First-principles data

* Tl2CuBr4 (P4/mmm): r2SCAN+U+rVV10 avg. Bader vol. (Tl) 30.7 Å³, avg. Bader vol. (Cu) 16.8 Å³, avg. Bader vol. (Br) 35.2 Å³
* Hf<sub>2</sub>Ni<sub>4</sub>GaAl (P-3m1, #164): r2SCAN meta-GGA G 76.6 GPa, modulus of elasticity in tension 200 GPa, Poisson's ratio σ 0.31, D<sub>calc</sub> 10.1 g/cm³, bulk modulus −V(∂P/∂V) 171 GPa, universal elastic anisotropy index 0.07
* Ti<sub>3</sub>Rh<sub>2</sub>Pd (P4/mmm, #123): r2SCAN meta-GGA elastic stiffness C11 277 GPa, elastic stiffness C12 107 GPa, elastic stiffness C13 150 GPa, elastic stiffness C33 260 GPa, elastic stiffness C44 67.2 GPa, elastic stiffness C66 45.9 GPa
* Ca2Rh2Ga3 (C2/m): r2SCAN meta-GGA elastic stiffness C44 80.0 GPa, elastic stiffness C55 39.7 GPa, elastic stiffness C66 29.8 GPa, elastic stiffness C15 -3.1 GPa, elastic stiffness C25 10.1 GPa, elastic stiffness C35 26.3 GPa
* C<sub>22</sub>H<sub>16</sub>CuN<sub>10</sub>O<sub>6</sub> (P-1, #2): r2SCAN+rVV10 local magnetic moment on Cu 0.67 μ_B
* Sr<sub>2</sub>TaWO<sub>6</sub> (Fm-3m, #225): r2SCAN+U net magnetic moment μ 0.0 μB per atom
* tristrontium magnesium disilicate (Sr<sub>3</sub>MgSi<sub>2</sub>O<sub>8</sub>) (P-3m1, #164): r2SCAN + SOC valence-band spin splitting 0.00 meV, coefficient α of the SOC-induced valence-band spin splitting 0.00 eV Å, magnitude of the conduction-band spin splitting 0.00 meV, CB spin-splitting coefficient α 0.00 eV Å
* SrSeBr (Cmce, #64): HSE06 hybrid DFT calculated band gap 0.0 eV
* HfZr<sub>3</sub>C<sub>2</sub>S<sub>2</sub> (P3m1, #156): r2SCAN meta-GGA G 123 GPa, modulus of elasticity in tension 300 GPa, Poisson's ratio σ 0.21, D<sub>calc</sub> 7.31 g/cm³, bulk modulus −V(∂P/∂V) 175 GPa, universal elastic anisotropy index 0.08
* Sn<sub>4</sub>SbP<sub>2</sub> (R-3m, #166): r2SCAN+rVV10 CIE L* 90, CIELAB a* (+ red, − green) 0.00, CIELAB yellow-blue coordinate b* -2, C*<sub>ab</sub> 2
* RbInUCl6 (P-31c): r2SCAN+U U-projected spin moment magnitude from a calculation with spin-orbit coupling 1.78 μ_B, net spin moment with SOC 1.90 μB per formula unit
* Sr<sub>2</sub>SiS<sub>8</sub>O<sub>28</sub> (P2<sub>1</sub>/c, #14): r2SCAN meta-GGA linear pressure coefficient of E<sub>g</sub> 68.6 meV/GPa, calculated volumetric deformation potential of the energy gap -1.60 eV, calculated dE_g^dir/d ln V -1.60 eV, bulk modulus −V(∂P/∂V) 23.3 GPa
* RbAuH<sub>3</sub> (I4/mmm, #139): r2SCAN meta-GGA EFG V<sub>zz</sub> (Rb) 0.166 ×10²¹ V/m², Rb-site field-gradient asymmetry parameter 0.00, magnitude of C<sub>Q</sub>(Rb) 0.536 MHz, maximum rubidium nuclear quadrupole resonance (NQR) frequency 0.268 MHz
* MnNbO<sub>4</sub> (C2/m, #12): r2SCAN+U B/G 2.89, v<sub>l</sub> 6.84 km/s, speed of sound (transverse waves) 3.32 km/s, Debye velocity 3.74 km/s, Debye temperature (Θ<sub>D</sub>) 475 K, minimum lattice thermal conductivity κ<sub>min</sub> 1.4 W m⁻¹ K⁻¹
* La<sub>4</sub>CoIn<sub>12</sub> (Im-3m, #229): r2SCAN meta-GGA (remark: metallic, and in good metals electrons carry most of the heat) B/G 1.54, v<sub>l</sub> 3.80 km/s, speed of sound (transverse waves) 2.24 km/s, Debye velocity 2.48 km/s, Debye temperature (Θ<sub>D</sub>) 251 K, minimum lattice thermal conductivity κ<sub>min</sub> 0.53 W m⁻¹ K⁻¹
* KLaTi2O6 (C2/c): r2SCAN shifted to the HSE06 gap refractive index at 589 nm at 31° to the c axis 1.84, refractive index for 589 nm light polarised at an angle of 47° to the a-axis 1.90, index of refraction for b-polarized light (589 nm) 1.92